## diamond cubic elemental silicon in #227, platinum–arsenic complex (Pt(Si)–As(Si)), charge 0, spin 1/2, about Cs symmetry, nucleus: Si with 4 Si at 2.35 to 2.36 Å, 3.85 Å from the atom with the most spin, mean of 2 alike
PBEsol on HSE06 geometries results
remark: the isotropic part lacks core polarization
²⁹Si isotropic hyperfine coupling constant: -25.2 MHz
anisotropic part b of the silicon-29 hyperfine interaction (where A∥ = a + 2b): -2.75 MHz

## polar o-ZrO₂ co-doped on the cation sublattice with Y (12.5%) and Nb (12.5%), fully relaxed, single Zr₂₄Y₄Nb₄O₆₄ SQS
r2SCAN+rVV10 results
remark: not checked against measurements
computed Eg (counting any defect levels): 3.5 eV

## amorphous SiO₂ with 4.1×10¹⁴ OH/cm², RuO4 adsorbed on a full inhibitor layer of pivalic acid (bound by tBuCOOH + OH* → C5H9O2* + H2O; 2.8 per nm²), lateral cell area: 1.45 nm²
transition-state theory on optB88-vdW//r2SCAN+rVV10 results
remark: not checked against measurements; one patch of a glass that a learned potential made; the slab has a lower form; with estimated vibrations
activation energy for molecular desorption from the Arrhenius equation at 250 °C: 0.57 eV
lg(k_des/s⁻¹), molecular desorption, T = 150 °C: 8.6
lg(k_des/s⁻¹), molecular desorption, T = 250 °C: 10.0
lg(k_des/s⁻¹), molecular desorption, T = 350 °C: 10.8

## dissociation of adsorbed H₂ into 2 adsorbed H atoms on Cu(111)
optB88-vdW//rev-vdW-DF2 results
remark: not checked against measurements
reaction energy relative to isolated adsorbed species, without coadsorbate interactions: -0.27 eV

## amorphous Ga-Zn-O with Ga:Zn = 1:2, O atom (bonded to 1 Ga and 2 Zn; 2.85 Å from the defect) at an O vacancy holding two H (charge +2; as one H on metal and a hydroxyl; the missing O was bonded to 2 Ga and 1 Zn; nearest metals Ga at 1.8 Å, Ga at 1.9 Å, Zn at 2.3 Å, Zn at 2.7 Å and Zn at 3.6 Å)
HSE06 on r2SCAN geometries results
remark: such values missed their lab check; a learned potential made the glass
¹⁷O quadrupole coupling C_Q (eQV_zz/h): 5.83 MHz

## amorphous InGaZnO4 (cooled at 3 K/ps), O atom (bonded to 2 In and 2 Zn; 2.97 Å from the defect) at an O vacancy holding one H (charge +1; as H on metal; the missing O was bonded to 3 In and 1 Zn; nearest metals Zn at 2.0 Å, In at 2.0 Å, In at 2.7 Å, In at 3.1 Å and Ga at 3.3 Å)
DFT (r2SCAN) results
remark: such values missed their lab check; a learned potential made the glass; the sign means little, as η is near 1
¹⁷O quadrupole coupling C_Q (eQV_zz/h): 2.28 MHz
quadrupolar asymmetry: 0.95

## dissociative ionization of gas-phase FCN by electron impact to give CN⁺ + F + 2e⁻, parent molecule: cyanogen fluoride
r2SCAN-D4//ωB97X-D3(BJ) results
thermochemical threshold at 0 K: 19.20 eV

## gaseous Ru(dmbd)(CO)3, name: tricarbonyl(2,3-dimethylbutadiene)ruthenium
ωB97X-D3(BJ) results
E_ZPE: 4.664 eV

## reaction MoH((CH3)3CN)2Cl* + H* → Mo((CH3)3CN)2Cl* + H2* on Mo(110)
RPBE//rev-vdW-DF2 results
remark: a ligand is bound by another atom than usual; probably too high; only an estimate, as no saddle converged; further bonds break past the saddle
activation energy Ea (reference: reactants adsorbed separately): 1.63 eV

## single Ge adatom on bare Ge(100), with buckled dimers (p(2×2))
r2SCAN+rVV10 results
remark: this method missed its lab check on barriers; a lower route may have been missed
activation energy for adatom hopping along the easiest direction: 0.537 eV
hopping diffusion barrier along the second easiest direction: 1.061 eV

## Sb-substituted SnO₂ (P42/mnm, 3.12% of the Sn sublattice, dopant concentration 8.6×10²⁰ cm⁻³), regularly spaced neutral dopants, constrained to the pristine r2SCAN cell, no SO coupling
LAK on r2SCAN geometries results
remark: not checked against measurements
Fermi level relative to the conduction band minimum of the undoped host at the same electron concentration with a jellium background: 1.076 eV

## gas-phase reaction MoCl5(NHMe2) → MoCl5 + HNMe2
ωB97M-V//PBE0-D3(BJ) results
remark: this method missed its lab check
bond dissociation enthalpy (BDE) at 298 K: 115.2 kJ mol⁻¹
ΔG (298 K, 1 bar): 63 kJ mol⁻¹
ΔG (500 K, 1 bar): 27 kJ mol⁻¹
ΔG (700 K, 1 bar): -8 kJ mol⁻¹